Crystal; Symmetry; System; Functional; Remark; Result
FeCo4; -; (0001) slab, about 8 Å thick ({111} on the underlying cubic axes); vdW-DF2; -; "mean density of states in a window of roughly ±0.2 eV centred on E_F 1.061 states/eV per atom; spin polarization around the Fermi energy -76.12 %; maximum spin magnetic moment on a single atom 2.643 Bohr magnetons"
In3Se4; C2/m; (110) surface, 11.4 Å film; r2SCAN; -; mean density of states in a window of roughly ±0.2 eV centred on E_F 0.237 states/eV per atom
BaAgZn2; R3m; (11-20) surface, 9.0 Å film; HISS; -; mean density of states in a window of roughly ±0.2 eV centred on E_F 0.670 states/eV per atom
TiMn2Ga3; -; (100) slab, about 8 Å thick ({110} on the underlying tetragonal axes), with Al for the outermost Ga; r2SCAN; doubtful; "mean density of states in a window of roughly ±0.2 eV centred on E_F 0.558 states/eV per atom; spin polarization around the Fermi energy -17.50 %; maximum spin magnetic moment on a single atom 3.750 Bohr magnetons"